We ran ωB97M-V//ωB97X-D3(BJ) on gaseous furan and found that its C 2p share of the orbital emptied by vertical ionization is 99 % and its root-mean-square radius of the orbital emptied by vertical ionization is 1.6 Å.
When gaseous AlMe2(vinyl) (name: dimethyl(vinyl)aluminium) is calculated with ωB97M-V//ωB97X-D3(BJ), the C 2p share of the orbital emptied by vertical ionization is 69 %, the H 1s share of the orbital emptied by vertical ionization is 14 %, the Al 3p share of the orbital emptied by vertical ionization is 9 %, the C 2s share of the orbital emptied by vertical ionization is 6 % and the root-mean-square radius of the orbital emptied by vertical ionization is 2.0 Å.